ωB97X-D3(BJ) run on gas-phase oxidative addition Ir(Me-amd)(CO) + H2 → IrH2(Me-amd)(CO), Me-amd: N,N'-dimethylacetamidinate finished: relative entropy ΔS of the singlet TS in step 2 of 2 at 298 K and 1 bar (separated reactants as zero) = -119.4 J/(mol K), zero-point vibrational energy (ZPVE) of the transition state relative to the separated reactants for singlet step 2 of 2 = 15.9 kJ mol⁻¹
ωB97X-D3(BJ) run on vapor-phase conversion of MoO2I2 and BCl3 into MoO2ClI and BCl2I by exchange of ligands finished: relative entropy ΔS of the singlet TS in step 1 of 2 at 298 K and 1 bar (separated reactants as zero) = -172.7 J/(mol K), zero-point vibrational energy (ZPVE) of the transition state relative to the separated reactants for singlet step 1 of 2 = 0.5 kJ mol⁻¹
ωB97X-D3(BJ) run on the gas-phase ligand exchange NbI5 + BCl3 → NbClI4 + BCl2I finished: relative entropy ΔS of the singlet TS in step 1 of 2 at 298 K and 1 bar (separated reactants as zero) = -178.0 J/(mol K), zero-point vibrational energy (ZPVE) of the transition state relative to the separated reactants for singlet step 1 of 2 = 0.6 kJ mol⁻¹
ωB97X-D3(BJ) run on the gas-phase protolysis Ta(OH)3Br2 + H2O → Ta(OH)4Br + HBr finished: relative entropy ΔS of the singlet TS in step 1 of 2 at 298 K and 1 bar (separated reactants as zero) = -160.3 J/(mol K), zero-point vibrational energy (ZPVE) of the transition state relative to the separated reactants for singlet step 1 of 2 = 5.4 kJ mol⁻¹
ωB97X-D3(BJ) run on gas-phase ligand exchange Sc(MeCp)3 + AlCl3 → Sc(MeCp)2Cl + Al(MeCp)Cl2 finished: relative entropy ΔS of the singlet TS in step 1 of 2 at 298 K and 1 bar (separated reactants as zero) = -186.0 J/(mol K), zero-point vibrational energy (ZPVE) of the transition state relative to the separated reactants for singlet step 1 of 2 = 2.1 kJ mol⁻¹
ωB97X-D3(BJ) run on gas-phase protolysis PtH(CH3)(cod) + H2 → PtH2(cod) + CH4, cod: 1,5-cyclooctadiene finished: relative entropy ΔS of the singlet TS in step 1 of 2 at 298 K and 1 bar (separated reactants as zero) = -130.2 J/(mol K), zero-point vibrational energy (ZPVE) of the transition state relative to the separated reactants for singlet step 1 of 2 = 13.9 kJ mol⁻¹
ωB97X-D3(BJ) run on gas-phase ligand exchange Ir(Me-amd)(CO)2 + Si2H6 → IrH(CO)2 + CH3NC(CH3)N(CH3)SiH2SiH3, Me-amd: N,N'-dimethylacetamidinate finished: relative entropy ΔS of the singlet TS in step 2 of 2 at 298 K and 1 bar (separated reactants as zero) = -190.4 J/(mol K), zero-point vibrational energy (ZPVE) of the transition state relative to the separated reactants for singlet step 2 of 2 = 7.1 kJ mol⁻¹
ωB97X-D3(BJ) run on gas-phase oxidative addition Ru(acac)2(CO) + HI → RuH(acac)2I(CO), acac: acetylacetonate finished: relative entropy ΔS of the singlet TS in step 2 of 2 at 298 K and 1 bar (separated reactants as zero) = -155.6 J/(mol K), zero-point vibrational energy (ZPVE) of the transition state relative to the separated reactants for singlet step 2 of 2 = 8.2 kJ mol⁻¹
ωB97X-D3(BJ) run on gas-phase ligand exchange Rh(acac)(cod) + AlI3 → Rh(cod)I + Al(acac)I2, acac: acetylacetonate, cod: 1,5-cyclooctadiene finished: relative entropy ΔS of the singlet TS in step 1 of 2 at 298 K and 1 bar (separated reactants as zero) = -195.0 J/(mol K), zero-point vibrational energy (ZPVE) of the transition state relative to the separated reactants for singlet step 1 of 2 = -0.6 kJ mol⁻¹